Calculated properties

Task: estimate the r²SCAN result for La₂MgAlN (space group P4/mmm).
Answer: interband ε2 (3 eV) 9.5 and interband ε2 (5 eV) 6.7

Q: What does HSE give for Rb₄PoSe (space group P4/mmm)?
A: The computed band gap is 2.29 eV.

Q: What does r²SCAN give for La₂IrZn₃Ge₄ (space group P4̄m2)?
A: The density is 8.19 g/cm³.

Task: estimate the r²SCAN result for Li₂CaSi (space group Pmmn).
Answer: quadrupole coupling size (Ca) 1.35 MHz, highest NQR line (Ca) 0.285 MHz, field gradient Vzz (Si) 0.92 ×10²¹ V/m² and field gradient's asymmetry (Si) 0.63